First-principles data

r2SCAN gives the (111) surface of Co2C (space group Pnnm) a work function of 4.97 eV.
evGW0 from r²SCAN predicts that Sc3Al5O12 (space group Ia-3d, No. 230) has a least direct gap by evGW0 of 7.58 eV.
HSE06 gives ordered CuIn0.5Al0.5S2 (space group I-4, No. 82) a theoretical least direct gap of 2.11 eV, a density of 4.11 g/cm³ and an energy above competing phases of 3 meV/atom.
r2SCAN gives AgAu3In (space group P21/m) a bulk modulus of 116 GPa.
r2SCAN gives Sr2Al2SiO7 (space group P21) a volume of 13.5 Å³ per atom.
r2SCAN predicts that NiAl3 (space group Pnma) has a volume of 14.3 Å³ per atom.
r2SCAN predicts that YCuAl (space group P-62m, No. 189) has a density of 5.22 g/cm³, an energy above competing phases of -49 meV/atom, a cohesive energy of 4.36 eV/atom and a states at Fermi level of 0.60 per eV per atom.
r2SCAN gives chalcopyrite zinc germanium arsenide a shear modulus of 44 GPa and a Young's modulus of 109.1 GPa.